Simulation summary

CrB₄(001) on B₆O(0001) by r2SCAN+rVV10 (remark: this method failed a lab check: work of separation) → ideal work of separation 4.73 J/m²
AgInSe₂(101) on SrO(100) by r2SCAN+rVV10 → ideal work of separation 0.48 J/m², smallest cross-interface atomic separation 2.24 Å, interface dipole potential 1.74 eV
As impurity on the Si site at the interface between C54-phase TiSi₂(111) and Si(001), incorporated dose: 1.12x10^14 at/cm2 by HSE06 (remark: an idealized interface; the same calculation in r2SCAN failed its lab check) → Φ_Bn 0.50 eV, Schottky barrier height to p-type material, φ_Bp 0.65 eV
ZrB₂(101̄1) on AgInO₂(011̄2) by r2SCAN+rVV10 (remark: this method failed a lab check: work of separation) → ideal work of separation 2.74 J/m²
GaAs0.8125P0.1875/In0.125Al0.875P on In0.125Al0.875P(001) by HSE06 + spin-orbit coupling → conduction-band edge of In₀.₁₂₅Al₀.₈₇₅P above that of GaAs₀.₈₁₂₅P₀.₁₈₇₅ -0.436 eV, valence-band edge of GaAs₀.₈₁₂₅P₀.₁₈₇₅ above that of In₀.₁₂₅Al₀.₈₇₅P 1.001 eV, calculated energy gap of GaAs₀.₈₁₂₅P₀.₁₈₇₅ 1.637 eV, calculated energy gap of In₀.₁₂₅Al₀.₈₇₅P 2.202 eV
single-layer WS₂ covered by a-Y₀.₆Hf₀.₄O₁.₄₆N₀.₁₆ by r2SCAN with hybrid band edges (remark: a learned potential made the glass; this method failed its lab check) → CBO (Y₀.₆Hf₀.₄O₁.₄₆N₀.₁₆ relative to WS₂) 2.778 eV, VBO (barrier for holes) 0.283 eV
RuP₂(010) on SnSe₂(0001) by r2SCAN+rVV10 → ideal work of separation 0.59 J/m², smallest cross-interface atomic separation 2.25 Å, interface dipole potential -0.11 eV
BaSO₄(100) with an Ag(111) overlayer by r2SCAN+rVV10 (remark: this method failed a lab check: a work of adhesion's change between two substrates) → ideal work of separation 0.38 J/m², adhesion energy W_ad (capped at twice the metal's surface energy) 0.38 J/m², contact angle θ 134 °
HfAl₃ on an InGaP₂(001) substrate by r2SCAN with HSE06 band edges (remark: this method failed its lab check) → n-type SBH 0.77 eV, p-type SBH 0.97 eV
InₓAl₁₋ₓAs (x = 0.875)/In₀.₁₈₇₅Ga₀.₈₁₂₅As₀.₅₆₂₅Sb₀.₄₃₇₅ interface, strained to InP (001) by HSE06 + spin-orbit coupling → conduction-band edge of In₀.₁₈₇₅Ga₀.₈₁₂₅As₀.₅₆₂₅Sb₀.₄₃₇₅ above that of In₀.₈₇₅Al₀.₁₂₅As 0.333 eV, valence-band edge of In₀.₈₇₅Al₀.₁₂₅As above that of In₀.₁₈₇₅Ga₀.₈₁₂₅As₀.₅₆₂₅Sb₀.₄₃₇₅ -0.357 eV, calculated energy gap of In₀.₈₇₅Al₀.₁₂₅As 0.600 eV, calculated energy gap of In₀.₁₈₇₅Ga₀.₈₁₂₅As₀.₅₆₂₅Sb₀.₄₃₇₅ 0.576 eV
film of ZrSi₂(001) on Si₃Ge(112) [diamond structure (110)] by r2SCAN+rVV10 with HSE06 band edges (remark: this method failed a lab check: a barrier's change between two metals on one substrate) → n-type SBH 0.32 eV, p-type SBH 0.50 eV
Ti on a 6H-SiC(0001̄) substrate by r2SCAN with HSE06 band edges (remark: this method failed its lab check) → n-type SBH 0.48 eV, p-type SBH 2.42 eV [experiment: Ti on SiC (6H): Schottky barrier for electrons 0.84 eV (film, (0001) face, 3.3e+17 carriers per cm³, n-type epilayer, Si-face, as-deposited Ti/TiN/Pt contact, forward I-V), Schottky barrier for holes 2.04 eV ((0001) face, p-type, not corrected for image-force lowering, internal photoemission yield)]
Bi(0001) on ZnF2(100) (rutile structure) by r2SCAN+rVV10 with HSE06 band edges → n-type SBH 0.35 eV
GaSb covered by a-B₀.₉Ca₀.₁O₁.₄₅ by dielectric-dependent PBE0 (remark: a learned potential made the glass; this method failed its lab check) → calculated gate dielectric bandgap 9.472 eV
I41/amd Sn(101) on P-6m2 InSe(0001) by r2SCAN+rVV10 → smallest cross-interface atomic separation 3.37 Å, interface dipole potential -0.26 eV
Sb_Ge at the PtGe₂(100)/Ge(001) interface, incorporated dose: 1.55x10^14 at/cm2 by HSE06 (remark: the contact is strongly strained; the reference site may not be converged; a lone dopant may differ; an idealized interface; the same calculation in r2SCAN failed its lab check) → interface segregation energy E_seg with respect to bulk Ge -1.37 eV, impurity segregation energy (interface minus bulk PtGe₂) -0.72 eV, ΔE for impurity transfer (bulk Ge → bulk PtGe₂) -0.65 eV
P-for-Si substitution at the C49-TiSi₂(021)//Si(110) interface, incorporated dose: 1.19x10^14 at/cm2 by r2SCAN (remark: an idealized interface; this method failed its lab check) → Δφ_Bn, doped minus clean interface 0.01 eV
V₃Si on a 6H-SiC(0001) substrate by r2SCAN → γ_int 2.15 J/m²
rhombohedral Al₂O₃(0001) on Ir(111) by r2SCAN+rVV10 (remark: this method missed its lab check) → out-of-plane static permittivity of the film's bulk crystal 11.2, bulk electronic dielectric constant of the film material normal to the interface 3.08
Sr(111) on C-ended Ti3AlC(001) (antiperovskite structure) by r2SCAN+rVV10 → ideal work of separation 1.71 J/m², adhesion energy W_ad (capped at twice the metal's surface energy) 0.86 J/m², contact angle θ 0 °, film–substrate separation 2.46 Å
O impurity on the N site at the Pd(001)/GaN(0001) interface, incorporated dose: 0.71x10^14 at/cm2 by r2SCAN (remark: an idealized interface; this method failed its lab check on Si and Ge) → Δφ_Bn, doped minus clean interface -0.06 eV
CaCN₂(011̄2)/CdTe(110) junction by r2SCAN+rVV10 with HSE06 band edges → valence-band edge of CaCN₂ above that of CdTe -0.71 eV, conduction-band edge of CaCN₂ above that of CdTe 2.85 eV
Cu₃Sn(100) on ZrRu(110) by r2SCAN+rVV10 → ideal work of separation 3.21 J/m², smallest cross-interface atomic separation 2.65 Å, ΔΦ (Cu₃Sn relative to ZrRu) 0.43 eV
ZnS₁₋ₓSeₓ (x = 0.5625)/HgₓZn₁₋ₓSe (x = 0.125) interface, strained to ZnSe (001) by HSE06 + spin-orbit coupling → conduction-band edge of Hg₀.₁₂₅Zn₀.₈₇₅Se above that of ZnS₀.₄₃₇₅Se₀.₅₆₂₅ -0.380 eV, valence-band edge of ZnS₀.₄₃₇₅Se₀.₅₆₂₅ above that of Hg₀.₁₂₅Zn₀.₈₇₅Se -0.322 eV, calculated energy gap of ZnS₀.₄₃₇₅Se₀.₅₆₂₅ 2.549 eV, calculated energy gap of Hg₀.₁₂₅Zn₀.₈₇₅Se 1.847 eV